formula; space group; method; minimum first-shell distance around H [Å]; d_max from H to its first coordination shell [Å]
monoclinic C7H3IN4; P21, #4; r2SCAN+D3(BJ); 1.080; 1.082
monoclinic C7H8Se; P21, #4; r2SCAN+D3(BJ); 1.082; 1.473